Computed values

Formula & Space group & Case & Functional & Remark & Result \\
\hline
CuTe2Br & P21/c & interstitial H & the study of a defect (r2SCAN+rVV10, against HSE06's band edges) & - & energy of formation of the defect with the Fermi energy at the gap centre, in the growth limit that favours it 1.57 eV \\
WS$_{2}$:Ta ([Ta] = 10^20.6 cm⁻³, growth temperature 950 °C, anion share 0.3) & - & - & r2SCAN & in holes, at the solubility limit & log10 of the maximum achievable doping in cm⁻³ 20.72 \\